| Crystal | Method | Elastic constant C33 [GPa] | Elastic constant C44 [GPa] | Elastic constant C66 [GPa] | experiment |
|---|---|---|---|---|---|
| rock-salt RbBr | r2SCAN | 34.4 | 4.0 | 4.0 | C44 3.8 GPa (NaCl type, single crystal, 298 K) |